Simulation summary

DSH run on alpha-Mg₂C₃, (001) biaxial strain, ε_∥ = -3.6%, ε_⊥ = 0 finished: theoretical min. direct gap = 4.389 eV
HSE run on Al₄P₃N (space group R3m, No. 160) finished: average electron effective mass = 0.23 m0
r²SCAN run on Ca₆ZrO₈ (space group Fm3̄m, No. 225) (remark: doubtful) finished: hole effective mass (harmonic mean over directions) = 1.454 m0
r2SCAN+D4+SOC run on HgP₂ (space group Pna2₁, No. 33), +1.5% uniaxial deformation along [001] finished: theoretical E_g = 1.5 eV
Stillinger-Weber (force field) run on Cd₄HgSSe₄ (space group R3m, No. 160), biaxially strained by +0.8% in the (0001) plane finished: elastic strain energy = 1.204 meV per atom, average in-plane stress (tensile positive) = 0.878 GPa
HSE06+BSE run on Sr₂TeBr₂ (space group R3̄m, No. 166), +1.5% uniaxial deformation along [0001] finished: ground-state direct-exciton binding energy = 0.457 eV, energy of the lowest optically active exciton = 3.477 eV, refractive index at 589 nm including excitonic effects = 2.202
GAM run on Li₂TlBiO₄ (space group I4̄2m, No. 121) (remark: doubtful: it relaxed to a cell whose proportions differ from the given one's by over 8%) finished: C13 = 46.32 GPa, C33 = 34.64 GPa, C44 = 24.49 GPa, ν_VRH = 0.357, polycrystalline longitudinal sound velocity = 3.072 km/s, isotropic aggregate V_S = 1.447 km/s
HISS run on NaLiO (space group F4̄3m, No. 216) finished: theoretical E_g = 5.7 eV
N12 run on SnGeSi8 (space group Cm) finished: enthalpy of formation = 0.1 eV/atom
GGA-PBEsol run on wurtzite MgSe (space group P63mc), -1.2% biaxial strain in the (10-10) plane finished: lowest zone-center optical phonon frequency (negative if imaginary) = 52.68 cm⁻¹, average lattice thermal conductivity at 300 K = 14.89 W m-1 K-1, basal-plane (⊥ c) lattice thermal conductivity at T = 300 K = 14.03 W m-1 K-1, lattice thermal conductivity κ_L along c at 300 K = 16.61 W m-1 K-1, average lattice thermal conductivity of the isotopically pure crystal at 300 K = 15.80 W m-1 K-1
r²SCAN run on Ba2HfSe4 (space group I4/mmm), +1.5% biaxial strain in the (001) plane, other dimensions held finished: elastic strain energy = 5.421 meV per atom, average in-plane stress (tensile positive) = 1.777 GPa
SevenNet-l3i5 (machine-learned potential) run on ZrNi₆P₄ (space group P6̄m2, No. 187) finished: B_0 = 206 GPa